Compound, Space group, Functional, Remark, net magnetization [μB/atom]
Cu₂Sc₆O, C2/m, r²SCAN, the magnetic order is undecided, 0.12
Zr₆P₂O, C2/m, LDA, -, 0.00
Sc₄SbS₂, Cmcm, r²SCAN+rVV10, -, 0.00
CdPd₅FeMn, P4/mmm, r²SCAN, -, 0.00
Y₃LaSb₄, Cmmm, r²SCAN+rVV10, -, 0.00
ordered Hg₀.₂Cd₀.₈Te, I4̄, r²SCAN+rVV10, -, 0.00
rhodochrosite (MnCO3), R-3c, r²SCAN+U+rVV10, -, 0.00
InAu₂Mg₃, Pmc2₁, r²SCAN, -, 0.00
W₁₂Al₇NiO₄₈, P1, PBE0, the magnetic order is undecided, 0.04
Th₄SbTe₃, P4/mmm, r²SCAN, -, 0.00
Ag2HgGeTe3S, Cm, HSE06, -, 0.00
Hf₃B₃C, Cmcm, r²SCAN, -, 0.00
BeCu₂GeTe₄, I4̄, HSE06+D3, -, 0.00
Mn₄MgO₈, P1̄, HSE06, -, 0.00
Pb₂Pd, I4/mcm, r²SCAN, -, 0.00
AlIn₃Sr₃, Imm2, r²SCAN+rVV10, -, 0.00
Na2Te4O9, P-1, r²SCAN, -, 0.00
MoTaB₃, Cmcm, r²SCAN, -, 0.00
LaCo4Ni, P-6m2, r²SCAN, -, 1.09
V₈C₇, P4₃32, LDA, -, 0.00
TiMoN2, P4/mmm, r²SCAN, -, 0.00
InSbSe, P3̄m1, r²SCAN+rVV10, -, 0.00
Sr2Cu(BO3)2, P21/c, r²SCAN, the magnetic order is undecided, 0.09
BiTeO₄, Cc, r²SCAN, -, 0.00